{"formula": "amorphous InGaZnO4 (cooled at 270 K/ps)", "case": "Zn atom (bonded to 4 O; 2.57 Å from the defect) at interstitial H (charge -1; as H on metal; nearest metals Zn at 1.7 Å, In at 1.9 Å, Zn at 2.6 Å, Ga at 2.8 Å and Ga at 3.0 Å)", "xc": "r²SCAN", "remark": "not checked against measurements; a learned potential made the glass; usually not the lowest form at this charge; without the cell's charged background, about 0.2 eV higher per unit of positive charge; with the core hole its sign may differ", "Zn 1s binding energy shift in the initial-state approximation, relative to the Zn mean in the pristine film [eV]": -0.23, "ΔE_B(Zn 1s, initial state) with respect to the same site in the defect-free cell [eV]": -0.16}